DFT results

According to transition-state theory on rev-vdW-DF2//r2SCAN+rVV10, the reaction O-H* + O-SiMe(OMe)2* → (O)2SiMe(OMe)* + MeOH (later ligand exchange; following O-H* + SiMe(OMe)3 → O-SiMe(OMe)2* + MeOH; the grafted Si is bonded to one O of the surface) on OH-terminated amorphous SiO2 (4.1 OH nm⁻²) (in-plane supercell area of 1.45 nm²) (remark: r2SCAN+rVV10 missed its lab check on barriers; one patch of a glass that a learned potential made) has a log_10 of the elementary rate constant k in s⁻¹ for passage over the barrier at T = 100 °C of -1.6, a log_10 of the elementary rate constant k in s⁻¹ for passage over the barrier at T = 200 °C of 1.2, a log_10 of the elementary rate constant k in s⁻¹ for passage over the barrier at T = 300 °C of 2.9 and a log_10 of the elementary rate constant k in s⁻¹ for passage over the barrier at T = 400 °C of 4.2.